Simulation summary

PBEsol run on Ba2CuZnGe2 in P-6m2 finished: phonon-limited resistivity at 300 K = 43.4 μΩ cm
PBEsol run on SrCaAuCu in Amm2, #38 finished: phonon-limited resistivity at 300 K = 15.5 μΩ cm
r²SCAN run on SrTiPt2Al in I-4m2, #119 finished: phonon-limited resistivity at 300 K = 80.0 μΩ cm
r²SCAN run on Co3NiSi8 in Pm-3m, #221, +4.5% biaxial strain in the (110) plane finished: phonon-limited resistivity at 300 K = 14.7 μΩ cm
r²SCAN run on Mg5Sc3 in I4/mmm finished: phonon-limited resistivity at 300 K = 29.4 μΩ cm
PBEsol run on La2AlSi2 in Immm, #71, on the lattice of La2InSi2 finished: phonon-limited resistivity at 300 K = 77.9 μΩ cm
r²SCAN run on MgIn2 in R32, #155 finished: phonon-limited resistivity at 300 K = 12.6 μΩ cm
r²SCAN run on Ta5Mo3 in Pmm2, #25 finished: phonon-limited resistivity at 300 K = 9.8 μΩ cm